We ran r2SCAN-L on Al₄As₃N [No. 38] (remark: doubtful: the average over energy may be far from the value at the Fermi level itself, and can even change the other way) and found that its density of electronic states g(E) within roughly 0.2 eV on either side of the Fermi level is 0.092 states/eV per atom.
We ran HSE06 on Al₅Cu₃ [No. 38] and found that its density of electronic states g(E) within roughly 0.2 eV on either side of the Fermi level is 0.240 states/eV per atom.
When BaCuSbSn [No. 63] is calculated with rMS-RPBEl, the density of electronic states g(E) within roughly 0.2 eV on either side of the Fermi level is 0.376 states/eV per atom.
We ran PBEsol on LuNi4Al [F-43m] and found that its density of electronic states g(E) within roughly 0.2 eV on either side of the Fermi level is 0.758 states/eV per atom, its G_VRH is 59.97 GPa, its Hill Young's modulus EH is 160.6 GPa, its elastic stiffness constant C11 is 231.6 GPa, its elastic stiffness constant C12 is 133.7 GPa and its elastic stiffness constant C44 is 68.66 GPa.